Computed values

r²SCAN, from the optical spectrum run on Ta2S (C2/m) finished: plasma energy of the free electrons = 2.77 eV
DFT-r2SCAN run on CoTa₂ (I4/mcm) finished: bulk modulus = 237 GPa
DFT-r2SCAN run on CdMgY (P6̄2m) finished: density = 4.99 g/cm³, energy above competing phases = -17 meV/atom, cohesive energy = 2.60 eV/atom, states at Fermi level = 0.80 per eV per atom
DFT-r2SCAN run on YUB8 (Cmmm) finished: net moment = 0.00 μB per atom
strained cells' levels (r²SCAN, without spin-orbit coupling) run on cobalt antimony sulfide (P2₁3) finished: electrons' deformation potential = 2.0 eV
r²SCAN+U run on CuTm₂O₄ (Cmce) finished: energy of formation = -3.14 eV per atom
DFT-HSE06 run on Rb₂SiS₃ (C2/m) finished: calculated band gap = 3.92 eV
r²SCAN+rVV10 run on barium squarate (I4/mcm) finished: energy of formation = -1.29 eV per atom
DFT-r2SCAN run on La₂SbS₅ (P1̄) finished: volume = 26.0 Å³ per atom
r²SCAN+rVV10 run on potassium thioantimonate (Cmc2₁), (010) surface finished: surface energy = 0.31 J/m²
Boltzmann equation in r²SCAN run on HfMnLiSe₄ (Imma) finished: share of the lattice thermal conductivity that is tunnelling between modes at 300 K by the Boltzmann equation in r2SCAN = 8.97 %, mean width of the phonons, as a share of their frequency, in r2SCAN at 300 K = 4.4 %
r²SCAN+U run on CuFe2V3O12 (P-1) finished: largest atomic moment = 3.94 μB, magnetisation = 0.00 T, lead of parallel spins over the best other order = -11 meV per magnetic atom